DFT results

monoclinic ZrO2 (space group P21/c), Sc on Zr's site next to a vacancy of O, charge +2, spin 1/2, on the O site with 3 Zr at a mean 2.09 Å, about C1 symmetry, nucleus: Zr with 7 O at 2.03 to 2.27 Å, 2.22 Å from the atom with the most spin by r²SCAN on HSE06 geometries (remark: the sign means little, as η is near 1) => quadrupole coupling eQVzz/h of ⁹¹Zr 20.8 MHz
HZO (space group Pc), complex of a substitutional N impurity at the O site and a substitutional N impurity at the O site, polar orthorhombic phase, Hf and Zr in alternate (001) planes, charge +1, spin 1/2, on the O site with 1 Hf and 2 Zr at a mean 2.11 Å and the O site with 1 Hf and 2 Zr at a mean 2.11 Å, about C1 symmetry, nucleus: Zr with 5 O at 2.05 to 2.22 Å and 2 N at 2.06 to 2.20 Å, 2.06 Å from the atom with the most spin by PBEsol on HSE06 geometries => quadrupole coupling eQVzz/h of ⁹¹Zr 53.0 MHz, net spin on the atom (in its Voronoi cell) 0.007 electrons